Calculated properties

rutile SnO2 (space group P42/mnm), nitrogen substitutional on oxygen next to a nitrogen substitutional on oxygen (NO–NO), charge -1, spin 1/2, about Cs symmetry, nucleus: Sn with 1 N at 2.02 Å and 5 O at 2.08 to 2.10 Å, 4.18 Å from the atom with the most spin, mean of 2 alike / HSE06 (remark: the isotropic part lacks core polarization) / a_iso(¹¹⁹Sn): 32.2 MHz / ¹¹⁹Sn dipolar hyperfine coupling T (A∥ = a_iso + 2T): 0.60 MHz